Calculated properties

r²SCAN on HSE06 geometries run on sapphire (Al2O3), Zn replacing Al adjacent to Y replacing Al, charge +2, spin 3/2, about C1 symmetry, nucleus: O with 4 Al at 1.88 to 2.04 Å, 2.45 Å from the atom with the most spin (remark: the ground state is unsure) finished: eQV_zz/h at the ¹⁷O nucleus = -1.22 MHz, local spin population from Voronoi analysis = 0.160 electrons
transition-state theory on HSE06-D3(BJ)//r²SCAN+rVV10 with a ωB97M-V cluster correction run on Br-terminated Si(111) (one Br per surface Si atom), etch step (*Si)3SiBr + NH3(g) → (*Si)3Si(NH2) + HBr(g) (NH3 replacing Br), 1.15 nm² cell (remark: r2SCAN+rVV10 missed its lab check on barriers) finished: log₁₀ of the barrier-crossing rate (s⁻¹ per free site) from the gas phase at 25 °C and 1 Torr = -22.9, log₁₀ of the barrier-crossing rate (s⁻¹ per free site) from the gas phase at 250 °C and 1 Torr = -12.6, log₁₀ of the barrier-crossing rate (s⁻¹ per free site) from the gas phase at 600 °C and 1 Torr = -7.0, log10 of the rate constant in s⁻¹ for reaction from the adsorbed state at 25 °C = -16.4
DFT-HSE06 run on β-Ga2O3 (C2/m), P replacing O, on the O site with 3 Ga neighbours at a mean 1.91 Å, net spin 0 μB at charge +1 and 1 μB at charge 0, in a metastable form at charge +1 (remark: a lower electronic state was found; one charge is never the lowest (negative U); one vibration describes it poorly; from an extrapolated curve; such values missed their lab check) finished: Huang–Rhys S of the final charge state 0 after a vertical transition at the geometry of charge state +1 = 49
binary-encounter-Bethe (BEB) theory on G0W0 levels//ωB97X-D3(BJ) run on gaseous AlH2(NCO), name: dihydrido(isocyanato)aluminium (remark: not checked against measurements) finished: total electron impact ionisation cross-section at 100 eV = 8.04 Å², total electron impact ionisation cross-section at 200 eV = 6.48 Å², total electron impact ionisation cross-section at 500 eV = 3.85 Å², total electron impact ionisation cross-section at 1000 eV = 2.35 Å²
HSE06 (relaxed in HSE06) run on O interstitial in amorphous InGaZnO4, at a site where it rests at charge 0 as a peroxide ion, with O bonded to Ga at 1.85 Å, In at 2.28 Å, In at 2.29 Å, and O bonded to Zn at 1.96 Å, In at 2.22 Å, Fermi level at the conduction band minimum, against ½O2 (remark: a learned potential made the glass; not checked against measurements, and a related check on crystals missed; one site in one model; a lower form exists) finished: charged-state formation energy (q = -2) = -0.81 eV
DFT-HSE06 run on rutile GeO2 (P42/mnm), Pd migration by the interstitial mechanism, path: the lowest for long-range travel along one line, charge 0 (remark: a rival form or path lies close; not checked against measurements) finished: lowest principal value of the migration dipole tensor, P_saddle − ⟨P_ground⟩ with the ground state averaged over its orientations (positive when it dilates the lattice) = -7.6 eV, intermediate principal component of the activation elastic dipole, saddle point minus orientation-averaged ground state (positive if it expands the crystal) = 1.7 eV, ΔP_max, largest principal elastic dipole of the transition state after subtracting the orientation-averaged ground-state dipole (positive for dilatation of the crystal) = 6.4 eV
r²SCAN with semicore states run on amorphous indium gallium zinc oxide with an atomic ratio of In:Ga:Zn = 1:4:1, In atom (bonded to 6 O at 2.06 to 2.52 Å), defect-free, quenched sample 4 (remark: such values missed their lab check, which had only other elements; a learned potential made the glass) finished: ¹¹⁵In NQCC (C_Q) = -184 MHz
HSE06 ΔSCF run on a-Al2O3 on a-InGaZnO4, In atom (bonded to 5 O at 2.11 to 2.41 Å and 1 Cl at 2.58 Å; bonded to the added Cl; 0.4 Å into the amorphous Al2O3 from the interface) at an O vacancy with added Cl (charge +1; 2.1 Å into the amorphous Al2O3 from the interface) in a stack (remark: atoms' shifts narrowly missed their lab check; one small model of the interface; includes a wider rearrangement of the stack) finished: ΔBE (In 3d, same atom, with defect minus without) = 0.77 eV
rev-vdW-DF2//r²SCAN+rVV10 run on α-cristobalite SiO2(101) with 4.9 single silanols per nm², reaction O-SiH2Me* + NH3 → O-SiHMe(NH2)* + H2 (co-reactant's ligand exchange; following O-H* + SiH3Me → O-SiH2Me* + H2; the grafted Si is bonded to one O of the surface), 1.63 nm² cell (remark: not checked against measurements) finished: pre-reaction adsorption energy (negative = energetically favorable) = -0.75 eV, reaction energy with reactants and products at infinite separation = -0.91 eV, E(adsorbed products before desorption) − E(separated reactants) = -0.97 eV, ΔE for desorption of the volatile product = 0.06 eV
DFT-PBEsol run on Ti_Al substitutional defect at the coincidence-site interface of Al3Sc(111) and N-terminated WC-structured TaN(0001), one solute atom per 0.87 nm², matched at 1:4 surface cells, rotated by 0°, TaN strained by -1.6% and -1.6% (remark: the same calculation in r2SCAN missed its lab check; an idealized interface, with no sites tried inside the TaN; a lower, rearranged form isn't counted; the conductor would break within itself first; the fracture surfaces are metastable) finished: change in Griffith work of interfacial separation per solute atom (Rice-Wang, negative if embrittling), solute on the TaN fracture surface = -2.35 eV
r²SCAN+rVV10 on rescaled rev-vdW-DF2 geometries run on Zr in place of one Ru atom in the top plane of the Ru(10-10) surface (remark: the same calculation in rev-vdW-DF2 missed its lab check on pure metals) finished: substitutional formation energy E_form (Zr supplied by solid zirconium, Ru removed to solid ruthenium) = -1.99 eV, E_seg (vs. equivalent site 4.6 Å deep, negative when this site is preferred) = -1.56 eV
PBEsol on HSE06 geometries run on m-ZrO2, Ta replacing Zr adjacent to Sc replacing Zr, charge -1, spin 1/2, about C1 symmetry, nucleus: Zr with 7 O at 2.05 to 2.28 Å, 3.45 Å from the atom with the most spin (remark: hardly checked against measurements for such a metal; the isotropic part is numerically unsure by about 3 MHz; the isotropic part lacks core polarization) finished: isotropic hyperfine parameter a for zirconium-91 = -12.6 MHz
DFT-HSE06 run on Ge•(Si₂Ge) dangling bond near the relaxed Si0.5Ge0.5(001)/SiO2 boundary, 0.5 Å into the Si0.5Ge0.5 from interface 2, total charge 0, reaction: Ge• + HCl → Ge-Cl + H (remark: one path at one site in one model; a route with other bond changes is lower; the released atom ends up bonded, not free; not checked against measurements) finished: forward reaction barrier = 0.62 eV, reverse activation energy = 1.24 eV
DFT-PBEsol run on NH2/H-terminated AlN(10-10) (one NH2 on each surface Al, one H on each surface N), band of the Hf-N stretch of NH bonded to Al and Hf (mixed with the Hf-N stretch of NH2 bonded to Hf; one mode per cell) at the reacting site before the step N-H* + N-Hf(NH2)3* → (N)2Hf(NH2)2* + NH3 (earlier: HfCl4 binds at N-H and loses Cl as HCl, then NH3 replaces the grafted group's Cl with NH2, releasing HCl (three times)), 0.9 nm² cell (remark: another conformer than in r2SCAN+rVV10; less sure, as it couples to atoms that were held) finished: vibrational frequency in the harmonic approximation = 559 1/cm
r²SCAN-D4/SMD//B3LYP-D4 run on the aqueous oxidation of the Si-H bond of Si(SiH3)F2-H (a cluster model of silicon) by H2SO5, 3 further explicit waters, etchant at 1 mol/L, its parts already together, multistep oxidation (remark: this method missed its lab check) finished: Gibbs free energy of the reactant complex relative to the separated reactants at 25 °C = 23.3 kJ mol⁻¹, ΔG(INT) vs. separated reactants (adduct, 25 °C) = 49.3 kJ mol⁻¹, Gibbs free energy of TS2 (H–O formation, Si–H and O–O cleavage, H transfer) relative to the separated reactants at 25 °C = 53.8 kJ mol⁻¹, relative free energy of the product complex (PC) at 25 °C, with the sum of the isolated reactants set to zero = -437.2 kJ mol⁻¹
r²SCAN-D4//ωB97X-D3(BJ) run on gas-phase dissociative electron attachment e⁻ + TeH(OtBu) → TeH + OtBu⁻ (remark: not checked against measurements) finished: thermochemical onset at 0 K = 0.21 eV
DFT-HSE06 run on HfSiO4 (I41/amd), Ge on Hf's site, net spin 1 μB at charge -1 and 0 μB at charge -2 (remark: one charge is never the lowest (negative U); such values missed their lab check) finished: PL band width W(0 K) for electron capture by the -1 state = 0.64 eV, full width at half maximum of the emission band at 0 K for hole capture at charge -2 = 0.53 eV
LAK on r²SCAN geometries run on amorphous In-Ga oxide (In:Ga = 3:1), O atom (bonded to 2 In and 1 Ga at 1.88 to 2.13 Å), defect-free, quenched sample 8 (remark: such values missed their lab check; a learned potential made the glass) finished: ¹⁷O quadrupolar coupling constant C_Q = 3.28 MHz
binary-encounter-Bethe (BEB) theory on G0W0 levels//ωB97X-D3(BJ) run on gaseous Hacnac, name: 4-methylamino-3-penten-2-one (remark: not checked against measurements) finished: total electron impact ionisation cross-section at 8 eV = 0.00603 Å², total electron impact ionisation cross-section at 10 eV = 0.498 Å², total electron impact ionisation cross-section at 12 eV = 1.16 Å², total electron impact ionisation cross-section at 15 eV = 2.73 Å², total electron impact ionisation cross-section at 20 eV = 6.94 Å², total electron impact ionisation cross-section at 30 eV = 13.3 Å²
PBEsol on HSE06 geometries run on α-GaN, Rh interstitial, charge 0, spin 1/2, about C1 symmetry, nucleus: Ga with 3 N at 1.87 to 2.23 Å and 1 Rh at 2.21 Å, 2.21 Å from the atom with the most spin finished: CQ(⁶⁹Ga) = 75.9 MHz, local spin population from Voronoi analysis = 0.008 electrons
r²SCAN with semicore states run on amorphous indium gallium zinc oxide with an atomic ratio of In:Ga:Zn = 1:2:1, Ga atom (bonded to 5 O at 1.89 to 1.97 Å), defect-free, quenched sample 7 (remark: such values missed their lab check; a learned potential made the glass) finished: C_Q(⁷¹Ga) = -10.7 MHz
r²SCAN+rVV10 run on bare diamond(100), with symmetric dimers (2×1), etch step CF4(g) → CF3 (on 1 C) + F (on 1 C) (CF4 breaking its C-F bond), 1.01 nm² cell (remark: r2SCAN+rVV10's magnetism here may be an artefact) finished: difference in outward supercell dipole between the transition state and the starting surface (TS minus surface) = 0.10 e Å, Hirshfeld charge on the reacting F atom at the transition state = -0.16 e, Δμz per cell (surface with adsorbed products − initial surface, z pointing out of the surface) = -0.20 e Å
LAK on r²SCAN geometries run on Zn2SnO4 (P4122) with a 3.12% Hf fraction on the Zn sublattice (7.7×10²⁰ cm⁻³), periodic array of neutral dopants, site beside 6 O, at the undoped r2SCAN lattice, no spin-orbit coupling (remark: not checked against measurements) finished: penetration of the Fermi level into the conduction band of the impurity-free host with as many electrons in a uniform positive background = 1.366 eV
rev-vdW-DF2 run on the reaction Ir(CH2CHCH2)(CO)3* → Ir(CH2CHCH2)(CO)2* + CO* on Ir(111) precovered with 5.6 CO per nm², 1.61 nm² cell (remark: the barrier may be far too high, as the path may not begin at the reactant's lowest pose) finished: iridium-carbon distance in the activated complex (bond being broken) = 2.69 Å, magnitude of the TS imaginary frequency with the slab atoms held fixed = 90 1/cm, q_Bader(ads) at the TS = -0.32 e, ZPE correction to Ea,fwd = -0.07 eV